DFT results

[r²SCAN] Be2Mn2Al3Rh5Se16 (P2/m, no. 10): largest atomic moment = 4.20 μB, size of the spin polarisation at Fermi level = 0.00 %, lead of parallel spins over the best other order = -16 meV per magnetic atom